{"formula": "trigonal Ba3CaRu2O9", "sg": "P-3m1, No. 164", "xc": "DFT (r2SCAN)", "density of states effective mass for electrons [mₑ]": 5.0, "CB effective density of states at 300 K [cm⁻³]": 2.8e+20, "splitting between the lowest CB and the next like-spin CB [eV]": 0.18, "hole effective mass m_p* [mₑ]": 3.2, "hole DOS mass m_dh [mₑ]": 8.6, "effective density of states in the valence band at 300 K [cm⁻³]": 6.3e+20}
{"formula": "SrTeCl6", "sg": "R-3", "xc": "r2SCAN+rVV10", "density of states effective mass for electrons [mₑ]": 3.2, "CB effective density of states at 300 K [cm⁻³]": 1.4e+20, "energy separation to the next conduction band [eV]": 0.17, "hole effective mass m_p* [mₑ]": 5.4, "hole DOS mass m_dh [mₑ]": 12, "effective density of states in the valence band at 300 K [cm⁻³]": 1e+21}